Simulation summary

Q: What does rev-vdW-DF2//r2SCAN+rVV10 give for the reaction 1/2 S2(g) → S(surface) on W(110) + 10.6 S/nm² (adsorbed on the bare surface) (lateral cell area of 0.85 nm²) (remark: r2SCAN+rVV10 missed its lab check)?
A: The mean reaction energy between zero coverage and this coverage is -3.18 eV and the avg. reaction energy, initial coverage 7.1 nm⁻², final coverage as stated is -2.19 eV.

Q: What does ωB97X-D3(BJ) give for the transition state of the gas-phase protolysis TiCpCl3 + HI → TiCl3I + CpH (singlet path)?
A: The modulus of the imaginary frequency ω‡ is 350 cm⁻¹ and the Hirshfeld partial charge summed over the first reactant's atoms is 0.06 e.

Task: estimate the transition-state theory on PBEsol result for an isolated Sb adatom on single-layer MoTe2 (remark: the same calculation in r2SCAN+rVV10 missed its lab check on barriers; the search for paths was incomplete; the prefactor is assumed, and may be tenfold off).
Answer: rate constant k_hop(25 °C) per path, easiest direction 5.9e+09 s⁻¹, rate constant k_hop(100 °C) per path, easiest direction 3e+10 s⁻¹, rate constant k_hop(250 °C) per path, easiest direction 2.1e+11 s⁻¹ and rate constant k_hop(400 °C) per path, easiest direction 6.4e+11 s⁻¹

Task: estimate the HSE06 on r2SCAN geometries result for a Ga atom (bonded to 5 O at 1.86 to 2.17 Å) in a-Ga-Zn-O (cation ratio Ga:Zn = 5:1) (undefected host, quenched structure no. 5) (remark: such values missed their lab check; a learned potential made the glass).
Answer: C_Q(⁷¹Ga) -19.7 MHz

Task: estimate the r2SCAN+rVV10 result for a Si atom (bonded to 2 H, and to O of the surface) of intact adsorbed SiH2 on α-cristobalite SiO2(101) surface with 2.4 OSi(CH3)3 and 2.4 OH groups per nm² (adsorbate coverage of 0.61 per nm²) (remark: one of several forms of this termination; at best metastable, as a reacted form is lower).
Answer: internuclear distance of the silicon-hydrogen bond 1.51 Å, d(Si–O_surf) 2.00 Å and z coordinate relative to the highest non-hydrogen atom of the slab without adsorbate -1.9 Å

Task: estimate the DFT-HSE06 result for a Pd-for-Al substitution (Pd_Al) in α-Al2O3 (No. 167) (charge 0, spin 1/2, about C1 symmetry, nucleus: O with 4 Al at 1.83 to 2.01 Å, 4.24 Å from the atom with the most spin).
Answer: isotropic part of the ¹⁷O hyperfine tensor -4.58 MHz, ¹⁷O dipolar hyperfine coupling T (A∥ = a_iso + 2T) -1.23 MHz, quadrupolar coupling constant χ of oxygen-17 2.19 MHz, η_EFG 0.88, net unpaired spin inside the atomic Voronoi polyhedron 0.007 electrons and net s-electron spin within the atom's projector augmented-wave sphere 0.001 electrons

Q: What does HISS + one-dimensional multiphonon theory with HSE06 coupling give for a Sb-site vacancy (V_Sb) in zinc-blende GaSb (No. 216) (N↑ − N↓ equivalent to 0 μB at q = +1 and 1 μB at q = 0) (remark: one charge is never the lowest (negative U); the carrier changes its orbital on the way; one vibration describes it poorly; from an extrapolated curve; other routes probably dominate; such values missed their lab check badly, and real capture can be far faster)?
A: The direct multiphonon electron capture cross-section at room temperature, charge state +1 is 8.3e-15 cm².

Q: What does PBEsol on r2SCAN geometries give for the recoil ejection of Al from the surface of AlN(0001) with an F to top-Al ratio of 3:4 (surface-normal outward recoil, Al with 3 Al-N / 2 Al-F bonds to the surface, 1.69 Å below the topmost atom, lateral cell 1.00 nm², 0 K) (remark: not checked against measurements)?
A: The energy to remove a neutral Al atom to infinity without relaxation is 13.87 eV.

Task: estimate the DFT-r2SCAN result for a Zn atom (bonded to 4 O; 2.66 Å from the defect) at interstitial H (charge -1; as H on metal; nearest metals In at 1.8 Å, Zn at 2.7 Å, In at 2.8 Å, Zn at 2.9 Å and Zn at 2.9 Å) in amorphous In-Zn oxide (In:Zn = 1:5) (remark: such values missed their lab check; a learned potential made the glass; usually not the lowest form at this charge; includes a lasting rearrangement of the glass).
Answer: ⁶⁷Zn C_Q -20.9 MHz and quadrupolar asymmetry 0.48

Q: What does binary-encounter-Bethe (BEB) theory on G0W0 levels//ωB97X-D3(BJ) give for gaseous [InCl3]2 (name: indium trichloride dimer) (remark: not checked against measurements)?
A: The incident electron energy at maximum ionization cross section is 74 eV.

Task: estimate the r2SCAN on HSE06 geometries result for a N-for-As substitution neighboring a H interstitial (N_As–H_i) in zinc-blende GaAs (No. 216) (charge 0, spin 1/2, about C3v symmetry, nucleus: As with 4 Ga at 2.45 to 2.46 Å, 10.3 Å from the atom with the most spin, mean of 3 alike) (remark: the isotropic part lacks core polarization; in a test radical the isotropic part was over 25% off the all-electron value).
Answer: Fermi contact hyperfine constant of ⁷⁵As 8.23 MHz and ⁷⁵As dipolar hyperfine coupling A_dip (A∥ = A_iso + 2A_dip) 0.30 MHz

Q: What does rev-vdW-DF2 give for CHCCHCHCHC adsorbed on TiN(100) exposing both N and Ti atoms (remark: this method missed its lab check)?
A: The E_f (vs. CH4(g), H2(g)) is 9.22 eV.

Task: estimate the HISS result for a Si-for-Hf substitution neighboring an O-site vacancy (Si_Hf–V_O) in baddeleyite-type HfO2 (on O bonded to 3 Hf at 2.08 Å on average, magnetization 1 μB per cell at charge +1 and 0 μB per cell at charge 0, not the lowest-energy form at charge +1) (remark: one charge is never the lowest (negative U); the host also self-traps holes; such values missed their lab check).
Answer: vertical emission energy for radiative hole capture at charge state 0 2.45 eV and Franck-Condon photoionization energy for hole release from charge +1 5.69 eV

Q: What does rev-vdW-DF2 give for AbbA/BaC-stacked HfSSe over GaSe (S, Hf and Se planes from the bottom up) (stacking listed bottom to top, anions in uppercase, layers strained to a common in-plane lattice constant) (remark: not checked against measurements; sensitive to the choice of valence shells)?
A: The vertical separation between the closest atomic planes of neighboring layers is 3.163 Å.

Task: estimate the r2SCAN+rVV10//rev-vdW-DF2 result for the reaction Pt(CH2CHCH2)2* → Pt(CH2CHCH2)(CH2CHCH)* + H* on Si-terminated PtSi(011) (axes b < a < c) precovered with 3.8 N(CH3)2 per nm² (simulation cell of 1.58 nm² in the surface plane) (remark: the same calculation in rev-vdW-DF2 missed its lab check on clean surfaces' barriers).
Answer: barrier height from the adsorbed reactant to the transition state 1.54 eV and energy of the activated complex relative to the reactant in the gas phase -0.85 eV

Q: What does rev-vdW-DF2//r2SCAN+rVV10 give for the reaction HCl(g) → HCl(surface, split or whole) on 6.0 nm⁻² HCl adsorbed on β-Si3N4(10-10) with 4.5 nm⁻² NH2 and 4.5 nm⁻² NH (lateral cell area of 1.32 nm²) (remark: not checked against measurements)?
A: The mean reaction energy between zero coverage and this coverage is -1.08 eV and the avg. reaction energy, initial coverage 4.5 nm⁻², final coverage as stated is -0.80 eV.

Task: estimate the r2SCAN+rVV10 result for an F atom (in F5W; bonded to W; F-W 1.89 Å) of the adsorbed product of the step WF6 → WF5* + F* on adsorbate-free Rh(111) (adsorbate coverage of 1.01 per nm²) (remark: the product may have lower forms).
Answer: z coordinate relative to the highest non-hydrogen atom of the slab without adsorbate 4.2 Å

Q: What does rev-vdW-DF2//r2SCAN+rVV10 give for the reaction La(acnac)* + 2 Cl* → La vacancy + LaCl2(acnac)(g) (acnac = 4-iminopent-2-en-2-olate) at a top La atom (originally bonded to 8 Cl) on (10-10) surface of LaCl3 (lateral cell area of 1.96 nm²) (remark: not checked against measurements)?
A: The energy cost of releasing the etch product from the surface into the gas phase is 4.22 eV.

Q: What does HSE06 on r2SCAN geometries give for a Zn atom (neighbours O at 1.92, 2.00 and 2.01 Å; nearest metal Ga at 2.89 Å; 1.97 Å from the defect) at an O vacancy holding one H (charge 0; as H on metal; the missing O was bonded to 1 Ga and 2 Zn; nearest metals Zn at 1.8 Å, Ga at 1.9 Å, Zn at 2.0 Å, Zn at 2.7 Å and Zn at 3.3 Å) in amorphous InGaZnO4 (remark: a learned potential made the glass; it may ionize in a larger cell; this form is never the stable one in HSE06)?
A: The s-channel spin population in the atom's projector augmented-wave sphere is 0.017 electrons, the p spin population ρ_p inside the atom's PAW sphere is 0.026 electrons and the net spin of d character in the atom's projector augmented-wave sphere is 0.012 electrons.

Q: What does rev-vdW-DF2 give for CHCCHCC adsorbed on the mixed aluminum/cobalt-terminated (110) face of CoAl already covered with 4.4 oxygen atoms per square nanometer (simulation cell of 0.91 nm² in the surface plane) (remark: the layer rearranges into a lower form than its reference)?
A: The smallest bond length between C of the adsorbate and Co of the surface is 1.88 Å, the smallest bond length between C of the adsorbate and Al of the surface is 2.21 Å, the longest carbon-carbon bond length in the adsorbate is 1.42 Å and the C–H bond length in the adsorbate is 1.10 Å.

Q: What does r2SCAN+rVV10 give for a neutral Si atom on Ga's site in clean GaP(110) (1.25 nm² cell)?
A: The avg. Si-host bond length (top atomic layer) is 2.26 Å, the average Si–host bond length for Si in the second atomic layer is 2.28 Å, the mean Si–host bond length d_avg at a site in the third atomic layer is 2.28 Å, the average Si bond length to host neighbours, 4th atomic layer is 2.29 Å and the mean distance from silicon in the sixth atomic layer to its bonded host neighbours is 2.29 Å.

Q: What does harmonic transition-state theory on optB88-vdW//rev-vdW-DF2 give for bond scission in HCOOH* to give HCO* and OH* on Mo(110) with a pre-existing PF3 adlayer of density 3.6 nm⁻² (simulation cell of 1.12 nm² in the surface plane) (remark: the same calculation in rev-vdW-DF2 missed its lab check on clean surfaces' barriers; any barrier to entering the layer is left out)?
A: The log10 of the unblocked reaction probability per gas-surface encounter at 300 °C (no blocking by the layer) is 0.0.

Q: What does ωB97M-V/SMD//B3LYP-D4 give for H3O⁺-mediated Si–O bond hydrolysis in SiF3–OSi(OH)3 (SiO2 cluster model) in aqueous solution (2 additional explicit water molecules, 1 M etchant, associative mechanism) (remark: this method missed its lab check; the change with temperature is unreliable; probably too high, as the hydronium must stay beside the bond)?
A: The largest free energy barrier at 80 °C measured from the reactants or any preceding minimum is 82.2 kJ mol⁻¹, the log10 of the per-bond transition state theory rate in s⁻¹ at 80 °C in 1 M etchant is 0.7, the largest free energy barrier at 160 °C measured from the reactants or any preceding minimum is 99.0 kJ mol⁻¹ and the log10 of the per-bond transition state theory rate in s⁻¹ at 160 °C in 1 M etchant is 1.0.

Task: estimate the rev-vdW-DF2//r2SCAN+rVV10 result for the ligand transfer F* + AlH(CH3)2 → H* + AlF(CH3)2, which hands H to a top Ga atom (originally bonded to 5 F) on GaF3(01-12) surface at its five-coordinated site (lateral cell area of 2.01 nm²) (remark: not checked against measurements).
Answer: adsorption energy of the reactant in the initial state, negative when bound -2.57 eV, energy of the separated products relative to the separated reactants -0.81 eV, E(adsorbed products) − E(separated reactants) -2.87 eV and E_des of the gaseous product 2.05 eV